| formula | symmetry | system | theory | remark | result |
|---|---|---|---|---|---|
| a-Al2O3 with an OH site density of 7.2 sites/nm² | - | reaction O-H* + MoCp2H2 → O-MoH2(C5H5)* + CpH (MoCp2H2 = bis(cyclopentadienyl)dihydridomolybdenum) at a full inhibitor layer of bis(dimethylamino)dimethylsilane (bound by SiMe2(NMe2)2 + H* → SiC4H12N* + C2H7N; 1.8 per nm²), less one molecule per cell,, cell footprint 1.11 nm², gas pressure set to 10 Pa | transition-state theory on HSE06-D3(BJ)//r²SCAN+rVV10 | not checked against measurements; one patch of a glass that a learned potential made; the slab has a lower form; with estimated vibrations | log10(net TOF / s⁻¹) at 150 °C, without competing reactions -14.1; log10(net TOF / s⁻¹) at 250 °C, without competing reactions -11.0; log10(net TOF / s⁻¹) at 350 °C, without competing reactions -9.5 |
| hafnium dodecaboride | Fm-3m, #225 | cell and coordinates from the r²SCAN meta-GGA | HSE06 + Boltzmann transport with a constant mean free path | not checked against measurements | transverse orbital magnetoresistance Δρ/ρ at Bλ = 100 T nm (averaged over three axes) 0.26 %; transverse orbital magnetoresistance Δρ/ρ at Bλ = 1000 T nm (averaged over three axes) 12 %; ordinary (orbital) longitudinal magnetoresistance averaged over three axes at a field–mean-free-path product of 100 T nm 0.13 %; ordinary (orbital) longitudinal magnetoresistance averaged over three axes at a field–mean-free-path product of 1000 T nm 5.4 % |
| (31-41) TB in WC-type TaN | - | - | r²SCAN | - | minimum N-N separation 2.74 angstrom; N-Ta distance of closest approach 2.05 angstrom; minimum Ta-Ta separation 2.66 angstrom |
| amorphous In-Ga-Zn-O (In:Ga:Zn = 4:2:3) | - | Zn atom (bonded to 4 O; to 5 O without the defect; 2.67 Å from the defect) at interstitial H (charge +1; as a hydroxyl; nearest metals Zn at 2.3 Å, In at 2.4 Å, Ga at 2.5 Å, Zn at 2.7 Å and In at 3.0 Å) | LAK on r²SCAN geometries | such values missed their lab check; a learned potential made the glass; includes a lasting rearrangement of the glass; the sign means little, as η is near 1 | ⁶⁷Zn quadrupolar coupling constant C_Q -9.6 MHz |
| reaction Cu(P(CH3)3)(acac)(g) + 3 Al(CH3)3(g) → CuAl2(s) + Al(acac)(CH3)2(g) + P(CH3)3(g) + 7/16 CH2CCHCCH(g) + 77/16 CH4(g) | - | acac: acetylacetonate | optB88-vdW//rev-vdW-DF2 | this method missed its lab check, putting depositions too far uphill | reaction energy from total electronic energies -3.11 eV; reaction free energy at 200 °C with each gas at 1 bar -4.29 eV; reaction free energy at 300 °C with each gas at 1 bar -4.54 eV; reaction free energy at 400 °C with each gas at 1 bar -4.77 eV |
| the D023 Al3Zr(114) / 4 atomic planes of hcp Ru(0001) / D023 Al3Zr(114) junction | - | listed from the bottom up, matched at 2:18:2 surface cells, strained by up to 3%, close-packed rows parallel, the two leads aligned | r²SCAN | an idealized interface; a lower structure may exist | interlayer spacing (between the Ru and the upper Al3Zr) 2.17 Å; smallest nearest-neighbour Ru–Al separation between ruthenium and the upper Al3Zr crystal 2.52 angstrom; smallest nearest-neighbour Ru–Zr separation between ruthenium and the upper Al3Zr crystal 2.69 angstrom |
| a Si dangling bond (backed by two Si and one O) near the interface of HfO2/nitrided SiO2 on Si(001) | - | 0.4 Å into the Si from interface 1, the upper (001) face of Si against SiO2, total charge 0, reaction: Si• + H2 → Si-H + H | RPBE | one path at one site in one model; the released atom ends up bonded, not free; the same calculation in HSE06 missed its lab check | initial-state energy, E_IS, with the lone neutral dangling bond and H2 in the gas phase as the energy zero 0.30 eV; saddle-point energy relative to the neutral dangling bond and H2 at infinite separation 1.25 eV; total-energy change from separated reactants to separated products 1.14 eV |
| WOF3 adsorbed on the Si-terminated (112) surface of tetragonal WSi2 | - | - | rev-vdW-DF2 | some starts fell apart, so it may be short-lived | adsorption-induced change in zero-point energy 0.04 eV; sum of net atomic Bader charges over the adsorbate -1.43 e; adsorption-induced work function change at a coverage of one adsorbate per 1.24 nm² 0.11 eV; top harmonic vibrational frequency of the adsorbed species 692 cm⁻¹ |
| amorphous In-Ga-Zn-O (In:Ga:Zn = 3:1:1) | - | O atom (neighbours Ga at 1.95 Å (which has 5 O), Zn at 2.00 Å (4 O), In at 2.10 Å (5 O), In at 2.35 Å (6 O)), defect-free quenched configuration #2 | LAK ΔSCF on r²SCAN geometries | not checked against measurements; a learned potential made the glass | O 1s chemical shift in binding energy, referenced to the average of all O sites in the defect-free film 0.40 eV |
| Pca2₁ Hf0.5Zr0.5O2 with 3.12% Zn on cation sites, compensated by vacancies on 1.56% of O sites | - | ε_biax = 0%, (001) film, one Zr16Hf15ZnO63 SQS, monodomain, axes: 1 long, 3 along P (P = 0 in fluorite) | r²SCAN | not checked against measurements | C44 83 GPa; C55 79 GPa; C66 116 GPa |
| aqueous cleavage of the Si-P bond of SiH2(OH)-PH2 (a cluster model of phosphorus-doped silicon) by F⁻ | - | 3 additional explicit water molecules, 1 M etchant, associative mechanism | PBE0-D3(BJ)/SMD//B3LYP-D4 | this method missed its lab check | maximum Gibbs energy rise from the reactants or any minimum to a later transition state at 25 °C 44.7 kJ/mol; log10 of the Eyring rate constant per bond (s⁻¹) at 25 °C and 1 M etchant 5.0 |
| β-Si3N4 | P63/m | P on Si's site next to a vacancy of N, charge +2, on the N site with 3 Si at 1.73 to 1.74 Å, atom: Si with 3 N at 1.70 to 1.73 Å, 1.8 Å from the defect | r²SCAN ΔSCF | such values missed their lab check; the frozen core may make Si's shifts 10 to 20% too large; less sure, as charge may have moved towards the hole | Si 2p core-level binding energy shift from the defect-free crystal 0.93 eV; screening contribution to the Si 2p binding-energy shift with respect to the pristine crystal -0.63 eV |
| a-HfO2 with an OH site density of 6.7 sites/nm² | - | reaction O-H* + HfCp2Cl2 → O-Hf(C5H5)Cl2* + CpH (HfCp2Cl2 = dichlorobis(cyclopentadienyl)hafnium) at a full inhibitor layer of butanethiol (bound by BuSH + OH* → C4H9S* + H2O; 3.3 per nm²), cell footprint 1.19 nm², gas pressure set to 10 Pa | transition-state theory on ωB97M-V//r²SCAN+rVV10 | not checked against measurements; a surface atom is drawn up, over an unknown barrier; from a constrained structure, not a true saddle; one patch of a glass that a learned potential made; with estimated vibrations | log10 of the first-order rate constant for reaction of the adsorbed species, in s⁻¹, at 250 °C -12.3 |
| elementary step Sc(C2H4)I2* → ScI2* + C2H4* on Al3Sc(111) with mixed Al/Sc termination | - | - | optB88-vdW//rev-vdW-DF2 | the same calculation in rev-vdW-DF2 missed its lab check | forward barrier E_a,fwd, referenced to the adsorbed reactant 0.48 eV |
| (110) TB in C54 TiSi2 | - | with a the shortest axis and c the longest | LAK + Landauer transport | the same calculation in r2SCAN missed its lab check on pure metals' clean boundaries; a lower structure may exist | AR 1.78 fΩ m²; mean reflection coefficient for electrons 54.1 %; G/A (Landauer) 0.3028 ×10¹⁵ S/m² |
| a-SiO2 with an OH site density of 4.1 sites/nm² | - | tetrakis(dimethylamido)hafnium adsorbed on a full inhibitor layer of 1,3-diisopropylimidazol-2-ylidene (bound by IiPr + H* → C9H17N2*; 0.7 per nm²), cell footprint 1.45 nm² | transition-state theory on HSE06-D3(BJ)//r²SCAN+rVV10 | not checked against measurements; one patch of a glass that a learned potential made; the slab has a lower form; with estimated vibrations | Arrhenius activation energy E_a,des for desorption of the intact molecule, T = 250 °C 1.29 eV; log10 of the molecular desorption rate constant in s⁻¹ at 150 °C 6.9; log10 of the molecular desorption rate constant in s⁻¹ at 250 °C 9.9; log10 of the molecular desorption rate constant in s⁻¹ at 350 °C 11.9 |
| beryllium- and germanium-codoped wurtzite AlN, with 12.5% and 12.5% of cation sites occupied, respectively | - | 0 GPa, Al36Be6Ge6N48 quasirandom supercell, single configuration | r²SCAN+rVV10 | this method missed its lab check | k_t^2 4.6 % |
| the third transition state in the aqueous cleavage of the Ge-Si bond of GeH(SiH3)F-SiH3 (a cluster model of SiGe) by water | - | 3 further explicit waters, in pure water, associative path; at this point: 2 H transfers | ωB97M-V/SMD//B3LYP-D4 | - | IAO partial charge of the central Ge 1.04 e; IAO atomic charge on the departing Si atom -0.04 e |
| clean Si(001)-2×1 | - | band of the twist of SiH2 bonded to C and Ge (mixed with the rock of CH3 bonded to Si; one mode per cell) at the reacting site after the step SiH3CH3(g) → SiH2CH3* + H* (at neighbouring atoms of two dimers in one row (bare Ge and bare Ge)), 2.4 nm² cell | PBEsol | not checked against measurements; the product may have lower forms; rough, from few k-points | IR intensity per cell summed over both in-plane directions 49 km/mol |
| the gas-phase dissociation WHF3⁺ → WF3⁺ + H | - | - | ωB97M-V//ωB97X-D3(BJ) | not checked against measurements; a ground state's spin is unsure; spin-contaminated | 0 K dissociation energy 2.61 eV |
| Co/Si-terminated CoSi(100) with one Si atom in the outermost plane replaced by O | - | O does not stay on-site when relaxed | BEEF-vdW on rescaled rev-vdW-DF2 geometries | the same calculation in rev-vdW-DF2 missed its lab check on pure metals | E_seg (vs. equivalent site 4.4 Å deep, negative when this site is preferred) -1.98 eV |
| gaseous GaH3(NMe3) | - | name: trihydrido(trimethylamine)gallium | r²SCAN-D4//ωB97X-D3(BJ) | not checked against measurements; the ion is at best metastable; a dipole-bound anion wouldn't show in this basis | EA_ad (anion is a loosely bound fragment complex) -0.50 eV |
| m-zirconia | - | pair made of a N-on-O substitution and a F-on-O substitution, minimum-energy configuration at every charge state | HSE06 | not checked against measurements | relaxation volume at charge -1, Fermi level at the top of the valence band 3.6 Å³; defect relaxation volume in charge state -1 at E_F = E_CBM 4.1 Å³ |
| the reaction CH2CHCHCH2* + O* → CH2CHCHCH* + OH* on Ru(10-15) | - | - | optB88-vdW//rev-vdW-DF2 | the same calculation in rev-vdW-DF2 missed its lab check | E_TS − E_IS, with the reactants adsorbed separately as the initial state 1.96 eV |